formula, space group, method, bulk modulus [GPa], measured
Be3WMo2N6, P63cm, DFT (r2SCAN), 295, -
CuO3Si, P-62m, r2SCAN+U+rVV10, 77, -
NTi3, P6222, DFT (r2SCAN), 169, -
BFe3Ge2Mn3, P-62m, DFT (r2SCAN), 155, -
TlTiF5, Pnma, r2SCAN+rVV10, 27, -
NaNb6O36Sr3Te3W3, P-3m1, DFT (r2SCAN), 83, -
Co3Ga2Ge, Cmmm, DFT (r2SCAN), 186, -
Mn2SiTe4, Pccm, r2SCAN+rVV10, 16, -
H4Si5C2O8, I-4, r2SCAN+rVV10, 11, -
CoFe3, P4/mmm, DFT (r2SCAN), 198, -
ordered AgAlTe1.5S0.5, C2, r2SCAN+rVV10, 52, -
Fe2MnZn, P4/mmm, DFT (r2SCAN), 138, -
AlBBe, F-43m, DFT (r2SCAN), 146, -
AgInS2, Fd-3m, DFT (r2SCAN), 79, "AgInS2 (chalcopyrite, I-42d): bulk modulus 54.1 GPa"
N7NbSi4, F-43m, DFT (r2SCAN), 235, -
CrNi8V3, Fmmm, DFT-PBEsol, 244, -